Calculated properties

formula & case & functional & distance from the Na atom to its nearest neighbour, O (charge 0) [Å] & displacement of the Na atom from the lattice site (charge 0) [Å] \\
\hline
wurtzite BeO & Na$_\text{Be}$ & r²SCAN & 1.96 & 0.13 \\